Simulation summary

compound, symmetry, theory, result
FrRb2H3, P-3m1, DFT-PBEsol, highest Γ-point phonon frequency of the simulation cell 719.2 cm^-1
GaBiSe2, C2/m, DFT-r2SCAN, highest Γ-point phonon frequency of the simulation cell 136.5 cm^-1
diamond cubic Si, Fd-3m, DFT-PBEsol, highest Γ-point phonon frequency of the simulation cell 508.4 cm^-1
SrCaSn2Te3S, Pm, DFT-PBEsol, highest Γ-point phonon frequency of the simulation cell 202.4 cm^-1; alloy formation enthalpy from the P2/m parent compounds SrCaSn2Te4 and SrCaSn2S4 32.28 meV/atom; hole conductivity effective mass (directional harmonic mean) 0.320 mₑ
CaIn2PbI3Br3, P1, DFT-r2SCAN, highest Γ-point phonon frequency of the simulation cell 184.1 cm^-1; alloy formation enthalpy from the R3 parent compounds CaIn2PbBr6 and CaIn2PbI6 3.943 meV/atom
kesterite CuAgZnSnS4, -, DFT (LDA), highest Γ-point phonon frequency of the simulation cell 334.6 cm^-1
In4GaAlNP5, Cm, DFT-r2SCAN, highest Γ-point phonon frequency of the simulation cell 489.4 cm^-1
AlTaO4, I41md, PBEsol0+SOC, highest Γ-point phonon frequency of the simulation cell 915.3 cm^-1